Q: What does DFT-r2SCAN give for WNi5Ir4 (P-1, triclinic)?
A: The resistivity times mean free path along worst axis is 14.3 ×10⁻¹⁶ Ω m² and the spin polarisation of current is -15 %.

Q: What does DFT-r2SCAN give for GdNpO4 (P4/mmm, tetragonal)?
A: The mean electron effective mass is 2.10 electron masses.

Q: What does DFT-r2SCAN give for Y4Au2Zn (R-3m, rhombohedral)?
A: The width of hyperbolic range is 0.00 eV and the mean interband ε2 from 800 to 2500 nm is 33.

Q: What does r2SCAN+rVV10 give for Y2ZrTe4 (C2/m, monoclinic)?
A: The bulk modulus is 50 GPa.

Task: estimate the DFT-r2SCAN result for KAgBeF5 (C2/c, monoclinic).
Answer: energy above hull 27 meV/atom, cohesive energy 4.07 eV/atom and density 3.63 g/cm³

Q: What does r2SCAN+rVV10 give for C17H14O5S (P-1, triclinic)?
A: The mean Bader basin volume (C) is 10.1 Å³, the mean Bader basin volume (H) is 6.6 Å³, the mean Bader basin volume (O) is 16.8 Å³ and the mean Bader basin volume (S) is 5.8 Å³.

Q: What does r2SCAN+U give for CsPbCuF6 (C2/m, monoclinic)?
A: The sizes of spin moments (with spin-orbit coupling, Cu) is 0.78 μB.

Q: What does r2SCAN+rVV10 shifted to the HSE06 gap give for Tl3La3ZrS8 (R-3m)?
A: The refractive index at long wavelengths is 2.53, the electronic permittivity is 6.41, the refractive index at 589 nm is 2.77, the birefringence at long wavelengths is 0.019, the birefringence at 589 nm is 0.061 and the onset of direct absorption at 1 per μm is 2.54 eV.

Task: estimate the DFT-r2SCAN result for Sr2Ag4In3Sn (P-4m2, tetragonal).
Answer: resistivity times mean free path along worst axis 57.9 ×10⁻¹⁶ Ω m²

Task: estimate the r2SCAN shifted to the HSE06 gap result for K3OsBr2F6 (C2/m).
Answer: calculated onset above band gap 0.10 eV, onset of direct absorption at 10 per μm 5.74 eV, direct absorption at 589 nm 0.24 per μm and efficiency of an ideal solar cell 0.5 μm thick by direct absorption 11.4 %

Q: What does DFT-r2SCAN give for Hf5AlPb2 (I4/mcm, tetragonal)?
A: The interband ε2 (0.5 eV) is 65, the interband ε2 (0.75 eV) is 47, the interband ε2 (1 eV) is 27, the interband ε2 (1.25 eV) is 24, the interband ε2 (1.5 eV) is 22 and the interband ε2 (2 eV) is 15.

Task: estimate the DFT-r2SCAN result for La2Ag6Ga3 (P-62m, hexagonal).
Answer: states at the Fermi level per eV per atom of its element (La 5d) 0.78, states at the Fermi level per eV per atom of its element (La 4f) 0.082, states at the Fermi level per eV per atom of its element (Ag 4d) 0.054, states at the Fermi level per eV per atom of its element (Ga 4s) 0.029 and states at the Fermi level per eV per atom of its element (Ga 4p) 0.54